First-principles data

Formula, Case, Method, Remark, Result
"hydroxylated rutile SnO2(110), with 4.7 terminal OH and 4.7 bridging OH per nm²", "MoO2Cl2 adsorbed on a full inhibitor layer of (dimethylamino)trimethylsilane (bound by SiMe3(NMe2) + H* → SiC3H9* + C2H7N; 2.3 per nm²), slab cell with a surface area of 1.29 nm²", optB88-vdW//r²SCAN+rVV10, not checked against measurements; sensitive to the slab's thickness, molecular adsorption energy (negative if bound) -0.41 eV
clean Ru(0001), "reaction Al(iBu)3 → Al(iBu)2* + iBu* (Al(iBu)3 = triisobutylaluminium) at a full inhibitor layer of aniline (bound by aniline → C6H6N* + ½ H2; 1.9 per nm²), 1.57 nm² supercell, gas pressure 10 Pa", transition-state theory on rev-vdW-DF2//r²SCAN+rVV10, "not checked against measurements; an unconfirmed saddle; the product can fall back, so it assumes a further step that takes 1 s; with estimated vibrations", "log10 of the net rate per site in s⁻¹, ignoring competing reactions (150 °C) -9.6; log10 of the net rate per site in s⁻¹, ignoring competing reactions (250 °C) -7.7; log10 of the net rate per site in s⁻¹, ignoring competing reactions (350 °C) -7.4"
bare amorphous HfO2, "tetrakis(dimethylamido)hafnium adsorbed on a full inhibitor layer of butanethiol (bound by BuSH → C4H9S* + H*; 0.8 per nm²), 1.19 nm² cell, gas at 10 Pa", transition-state theory on optB88-vdW//r²SCAN+rVV10, not checked against measurements; one patch of a glass that a learned potential made; with estimated vibrations, "log10 of the equilibrium fractional coverage by the intact molecule, ignoring reactions (250 °C) 0.0"
bare Co(0001), "reaction Mo(cht)(CO)3 → C10H7MoO3* + H* (by C-H scission; Mo(cht)(CO)3 = tricarbonyl(cycloheptatriene)molybdenum), 0.84 nm² cell, gas at 10 Pa", transition-state theory on optB88-vdW//r²SCAN+rVV10, r2SCAN+rVV10 missed its lab check on sticking probabilities; a higher saddle may lie on the way; a lower path may exist; assumes that the H is carried off; crowded by its periodic images; other bonds change too; with estimated vibrations, "log10 of the net rate per site in s⁻¹, ignoring competing reactions (150 °C) 1.0; log10 of the net rate per site in s⁻¹, ignoring competing reactions (250 °C) 3.3; log10 of the net rate per site in s⁻¹, ignoring competing reactions (350 °C) 4.0; log10 of the net rate per site in s⁻¹, ignoring competing reactions (450 °C) 4.1"
amorphous Al2O3 with 7.2×10¹⁴ OH/cm², "reaction O-H* + AsH3 → O-AsH2* + H2 (with that O pulled off the surface in the product's settled form, so that the unit has no bond to the surface), slab cell with a surface area of 1.11 nm²", HSE06-D3(BJ)//r²SCAN+rVV10, r2SCAN+rVV10 missed its lab check on barriers; a lower path may exist; one patch of a glass that a learned potential made; the slab has a lower form, activation barrier (from the adsorbed state) 2.08 eV; transition-state energy (relative to the separated reactants) 1.60 eV
wurtzite CoO(0001) with 5.7 bridging OH per nm² (a model of native cobalt oxide), "bis(ethylcyclopentadienyl)ruthenium adsorbed on a full inhibitor layer of butylphosphonic acid (bound by BuPO3H2 → PC4H10O3* + H*; 2.8 per nm²), less one molecule per cell,, slab cell with a surface area of 1.40 nm²", rev-vdW-DF2//r²SCAN+rVV10, not checked against measurements; this method nearly closes the oxide's gap, molecular adsorption energy (negative if bound) -0.96 eV
"amorphous WO3 with 4.1 OH per nm² (a model of tungsten's native oxide), carrying the product of O-H* + Ru(dmpd)2 → O-Ru(dmpd)* + Hdmpd", "H2 adsorbed, slab cell with a surface area of 1.46 nm²", transition-state theory on r²SCAN+rVV10, not checked against measurements; one patch of a glass that a learned potential made; the precursor's own reaction is doubtful, Arrhenius activation energy of molecular desorption (250 °C) 0.44 eV; log10 of the prefactor of molecular desorption in s⁻¹ (250 °C) 15.6; log10 of the rate constant of molecular desorption in s⁻¹ (150 °C) 10.3; log10 of the rate constant of molecular desorption in s⁻¹ (250 °C) 11.3; log10 of the rate constant of molecular desorption in s⁻¹ (350 °C) 12.0; log10 of the rate constant of molecular desorption in s⁻¹ (450 °C) 12.5
clean W(110), "reaction C8H18O3P* → C8H18O2P* + O* at a full inhibitor layer of octylphosphonic acid (bound by OctPO3H2 → PC8H18O3* + ½ H2; 5.4 per nm²), slab cell with a surface area of 1.48 nm²", optB88-vdW//r²SCAN+rVV10, r2SCAN+rVV10 missed its lab check on layers' densities and losses; an unconfirmed saddle; the saddle covers only part of the step, activation barrier 0.98 eV
"H/Si0.5Ge0.5(100)-(2×1) (two H per dimer, one on each atom)", "reaction Si-H* + MoF6 → Si-MoF5* + HF, 1.22 nm² supercell, gas pressure 10 Pa", transition-state theory on r²SCAN+rVV10, this method missed its lab check on sticking probabilities; a higher saddle may lie on the way; a structure isn't fully relaxed; an electron probably moves on adsorption; one random arrangement of the alloy; with estimated vibrations, "log10 of the net rate per site in s⁻¹, ignoring competing reactions (150 °C) -5.1; log10 of the net rate per site in s⁻¹, ignoring competing reactions (250 °C) -3.9; log10 of the net rate per site in s⁻¹, ignoring competing reactions (350 °C) -3.0; log10 of the net rate per site in s⁻¹, ignoring competing reactions (450 °C) -2.3"
bare Cu(110), "tricarbonyl(trimethylenemethane)ruthenium adsorbed, 1.08 nm² cell, gas at 10 Pa", transition-state theory on r²SCAN+rVV10, the adsorbed molecule has a nearly broken bond, "log10 of the equilibrium fractional coverage by the intact molecule, ignoring reactions (250 °C) 0.0"
"hydroxylated monoclinic ZrO2(-111), with 4.5 bridging OH per nm², carrying the product of O-H* + Ru(cymene)(chd) → O-Ru(cymene)(chd·H)*", "reaction Ru(cymene)(chd·H)* + H2 → Ru(chd·H)(H2)* + cymene (with the co-reactant's H-H bond parted), 1.33 nm² supercell, gas pressure 10 Pa", transition-state theory on HSE06-D3(BJ)//r²SCAN+rVV10, not checked against measurements; a higher saddle may lie on the way; a lower path may exist; the saddle covers only part of the step, log10 of the rate constant of the reaction from the adsorbed state in s⁻¹ (250 °C) 5.9
amorphous SiO2 with 4.1 OH per nm², "bis(1-dimethylamino-2-propoxo)copper adsorbed on a full inhibitor layer of (dimethylamino)trimethylsilane (bound by SiMe3(NMe2) + H* → SiC3H9* + C2H7N; 2.8 per nm²), less one molecule per cell,, 1.45 nm² cell, gas at 10 Pa", transition-state theory on r²SCAN+rVV10, not checked against measurements; one patch of a glass that a learned potential made; the slab has a lower form; with estimated vibrations, "log10 of the equilibrium fractional coverage by the intact molecule, ignoring reactions (250 °C) -5.3"